First-principles data

[HSE06-D3(BJ)//r2SCAN+rVV10] β-ZrF4(100), reaction Zr* + 4 F* + 2 THF(g) → Zr vacancy + ZrF4(THF)2(g) at a top Zr atom (originally bonded to 6 F), 1.54 nm² cell (remark: not checked against measurements): energy change of the overall reaction per etched atom = 1.39 eV
[r2SCAN+rVV10] clean Ru(0001) surface, band of the in-plane vibration of H bonded to three Ru (the higher in wavenumber of 2 such; one mode per cell) at the reacting site after the step EtSH → SEt* + H* (EtSH dissociates at a bond to H), lateral cell size 1.0 nm² (remark: such values missed their lab check in r2SCAN+rVV10; the product may have lower forms): harmonic normal-mode frequency = 824 1/cm, ν̃_harm with H replaced by ²H = 583 1/cm
[LDA] Y-doped rutile TiO₂ with 2 Y replacing Ti and 1 O vacancy per 8 formula units, lowest-energy config. found, (101) film strained to match RuO₂, s.g. P1, ideal rutile axes, monodomain, 0 K, const. strain (remark: the same calculation in r2SCAN+rVV10 missed its lab check; the rutile cell is partly reconstructed; the cell is polar, so this may be a frozen ferroelectric's response; undoped rutile TiO2 comes out much too soft): lowest eigenvalue of ε(0) = 22.8, intermediate principal static dielectric constant = 33.7, static dielectric constant κ along the highest-permittivity principal axis = 56.4
[r2SCAN on r2SCAN+rVV10 geometries] bare Ge(100) slab with p(2×2) dimer buckling, Si atom (in Cl3Si; bonded to 3 Cl, and to Ge of the surface) of reacted SiCl4 (split into Cl3Si (on Ge) and Cl (on Ge)), adsorbed at a surface density of 0.78 × 10¹⁴ per cm² (remark: other products may be lower): Bader effective charge of silicon in the ground state = 2.18 e, Si Bader charge (core-hole state, incl. hole charge) = 1.53 e, core-hole-induced increase in the adsorbate's Bader electron count (overestimates CT) = 0.66
[HSE06 on r2SCAN geometries] BAs [F4̄3m], γ-line for a rigid shift of 1/6[112̄] on the (111) plane, slip between the narrowly spaced planes (glide set), 3% out-of-plane tension, p–V-type work against that constant normal stress counted (remark: not checked against measurements): unstable stacking-fault energy, relaxed only along the normal = 2442 mJ/m², GSFE at full slip (normal relaxation only) = 13.6 mJ/m²
[transition-state theory on rev-vdW-DF2//r2SCAN+rVV10] clean W(110) surface, reaction OctSH → C8H17S* + H* (by S-H scission; OctSH = 1-octanethiol), 1.48 nm² supercell, gas pressure 10 Pa (remark: this method missed its lab check on sticking probabilities; crowded by its periodic images): log10 of the net rate per site in s⁻¹ at 150 °C, ignoring competing reactions = 4.3, log10 of the net rate per site in s⁻¹ at 250 °C, ignoring competing reactions = 4.3, log10 of the net rate per site in s⁻¹ at 350 °C, ignoring competing reactions = 4.2, log10 of the net rate per site in s⁻¹ at 450 °C, ignoring competing reactions = 4.2
[r2SCAN+rVV10] bilayer of WSSe (S-W-Se from the bottom) on MoSSe (S-Mo-Se from the bottom) midway between AbA BaB and AbA CbC stacking, stacking listed bottom to top, anions in uppercase, layers strained to a common in-plane lattice constant (remark: not checked against measurements): ΔE_tot w.r.t. AbA BaB stacking = 21.07 meV per unit cell, interlayer distance between facing atomic planes = 3.327 Å, potential step (top vacuum minus bottom vacuum) = 1411.7 mV
[r2SCAN+rVV10] amorphous MoO₃ slab with a surface OH density of 4.1 per nm², modeling the native oxide on molybdenum, trimethoxy(propyl)silane adsorbed, lateral cell area: 1.46 nm² (remark: one patch of a glass that a learned potential made): supercell dipole moment change due to adsorption, positive when the positive end points to the vacuum = 0.37 e Å, zero-point energy (ZPE) contribution to the adsorption energy = 0.04 eV, entropy change on adsorption (harmonic approximation, 250 °C, 1 bar) = -223 J/(mol K)